Computed values

HSE06-D3(BJ) on r²SCAN+rVV10 geometries gives one CO2 molecule on free-standing monolayer h-BN with a ten-atom hole (two fused rings) whose 8 rim atoms each carry one H (at the saddle point for crossing the sheet, with one of the relaxed defect's two inequivalent sides defined as upper) a calculated band gap at Γ for a periodic sheet of 94 atoms of 5.61 eV.

HSE06-D3(BJ) on r²SCAN+rVV10 geometries gives free-standing monolayer 1H-MoS2 with O in place of one S of the upper face (in a periodic sheet of 81 atoms) a calculated gap between the filled and empty levels at Γ of 2.12 eV.

HSE06-D3(BJ) on r²SCAN+rVV10 geometries predicts that one Ne atom on free-standing monolayer h-BN with a four-atom hole (one N and its three neighbours) whose 6 rim atoms each carry one H (at the bottom of the physisorption potential well) has a calculated band gap at Γ for a periodic sheet of 74 atoms of 5.53 eV.